cubic barium zirconium oxide, +1.5% uniaxial strain along [001]; GW (G₀W₀@PBEsol); calculated direct band gap 4.928 eV [measured: unstrained BaZrO3 (cubic perovskite, Pm-3m): smallest direct gap = 5.3 eV (Γ-Γ)]